Simulation summary

Q: What does PBEsol give for a hcp Zr(0001) slab (12.8 Å slab)?
A: The density of states within about 0.2 eV of the Fermi level is 1.249 states/eV per atom.

Q: What does HSE06 give for a two-dimensional crystal of GeSe?
A: The electron affinity is 3.15 eV.

Q: What does PBE give for B substituting for Si (site 2 of 5) in Si5C2Ge3 (space group Cm) (1 in 15)?
A: The density of states within about 0.4 eV of the Fermi level is 0.190 states/eV per atom.

Task: estimate the PBEsol result for a neutral O vacancy (next to 2 Al and 1 Ge) in Ga2Al2GeO8 (space group C2/m) (26-atom cell, from the pure elements).
Answer: formation energy 5.35 eV

Q: What does WC give for a two-dimensional crystal of CrI₃?
A: The ionization potential is 5.80 eV.

Task: estimate the HSE06+D3(BJ)-ATM result for Zn₂Mg₃HgS₄Se₂ (space group Cm).
Answer: calculated band gap 2.28 eV

Task: estimate the PBEsol result for a GaInNSb(112̄0) slab (space group P3m1) (3.9 Å slab).
Answer: calculated smallest direct gap 1.379 eV

Q: What does HSE06 give for an ordered Hg₀.₅Zn₀.₅S₀.₅Se₀.₅(112̄0) slab (space group P3m1) (10.1 Å slab)?
A: The electron affinity is 4.11 eV.

Task: estimate the PBE+D3(BJ) result for AlGa₂SbAs₂ (space group P3m1).
Answer: calculated band gap 0.00 eV

Task: estimate the PBE result for Ir substituting for Pd in CaPdBr6 (space group R-3) (1 in 4).
Answer: calculated widest gap near the Fermi level 0.413 eV and calculated gap between filled and empty levels 0.000 eV

Task: estimate the r2SCAN+D3(BJ)-ATM result for a neutral S vacancy (site 2 of 3) in ordered Cd₀.₄Zn₀.₆S₀.₆Te₀.₄ (space group R3m) (30-atom cell, μi = μi(pure element)) (remark: doubtful: it includes the strain energy of another functional's geometry).
Answer: formation energy 3.60 eV

Task: estimate the PBE result for neutral H in an interstitial position in alpha-cristobalite SiO₂ (24-atom host supercell).
Answer: net spin moment of the cell 1 μB and largest spin moment on one atom 0.262 μB

Task: estimate the r2SCAN result for the (110) surface of zinc-blende SiGe (space group F-43m) (3.9 Å film, hydrogen-capped).
Answer: distance between the film's outermost nuclei other than H 1.919 Å and shortest distance between two atoms other than H 2.378 Å

Task: estimate the LDA result for a neutral Mn vacancy in MnPS3 (space group C2/m) (30-atom cell).
Answer: calculated gap between filled and empty levels 0.000 eV

Task: estimate the PBE result for chalcopyrite ZnGeP₂ (space group I4̄2d) (remark: doubtful: it includes the strain energy of another functional's geometry).
Answer: formation energy -0.21 eV/atom
In the lab, it shows a formation enthalpy of -96.7 kJ/mol.

Task: estimate the PET-OMAD-S (machine-learned potential) result for ordered Hg₀.₅Zn₀.₅Se₀.₅Te₀.₅ (space group R3m).
Answer: formation energy -0.29 eV/atom

Q: What does HSE06 give for neutral O in an interstitial position in AlSc₂YN₄ (space group R3m) (32-atom host supercell)?
A: The calculated widest gap near the Fermi level is 1.177 eV and the calculated gap between filled and empty levels is 1.177 eV.

Task: estimate the r2SCAN result for Li substituting for Mg (next to 4 In and 8 Mg) in Mg6AgIn (space group P4/mmm) (1 in 24).
Answer: density of states within about 0.4 eV of the Fermi level 0.367 states/eV per atom

Task: estimate the PBEsol result for an AlCoRhTi(110) slab (space group P4mm) (8.5 Å slab) (remark: doubtful).
Answer: density of states within about 0.2 eV of the Fermi level 0.358 states/eV per atom

Q: What does PBE give for a SnNiAuIn(112̄0) slab (space group P3m1) (8.4 Å slab)?
A: The work function is 4.34 eV.

Task: estimate the LDA result for a wurtzite GaP(101̄0) slab (space group P6₃mc) (9.9 Å slab).
Answer: ionization potential 5.37 eV
In the lab, GaP (F-43m) shows an ionisation energy of 6 eV (approximate).

Task: estimate the LDA result for a two-dimensional crystal of HfS₃ (space group P2₁/m) (number of layers: 2).
Answer: electron affinity 5.18 eV

Q: What does r2SCAN give for Y2BiO2 (space group I4/mmm)?
A: The volume is 20.2 Å³/atom.

Task: estimate the PBEsol result for ScYO₃ (space group R3c) (remark: doubtful: it includes the strain energy of another functional's geometry).
Answer: formation energy -3.62 eV/atom

Task: estimate the r2SCAN result for MnPt (space group P4/mmm) (remark: not the ground state; doubtful: two programs disagree under PBEsol).
Answer: formation energy -0.69 eV/atom

Task: estimate the PET-OMat-S (machine-learned potential) result for GaIn₂AsSb₂ (space group P3m1) (remark: without LO-TO splitting).
Answer: highest zone-center phonon 198 cm-1

Q: What does r2SCAN give for a WTiO₅(100) slab (space group Pmn2₁) (9.4 Å slab)?
A: The electron affinity is 5.33 eV.

Q: What does r2SCAN+rVV10 give for a neutral Lu interstitial in Cu₃Ba₂LuO₆ (space group P4/mmm) (48-atom cell, μi = μi(pure element)) (remark: doubtful: it includes the strain energy of another functional's geometry)?
A: The formation energy is -0.75 eV.

Task: estimate the PBEsol result for rock-salt TaC (space group Fm3̄m).
Answer: density of states within about 0.2 eV of the Fermi level 0.308 states/eV per atom and mean Fermi velocity 9.623 10⁵ m/s

Task: estimate the LDA result for In substituting for Sn in SnCdSeTe (space group R3m) (1 in 7).
Answer: density of states within about 0.4 eV of the Fermi level 0.228 states/eV per atom

Q: What does r2SCAN give for a NdNaS₂(112̄0) slab (space group R3̄m) (4.1 Å slab)?
A: The ionization potential is 5.22 eV.

Q: What does MACE-MPA-0 (machine-learned potential) give for an ordered Ga₀.₇₅Al₀.₂₅N(010) slab (space group Cm) (6.3 Å slab)?
A: The surface energy is 1.67 J/m2.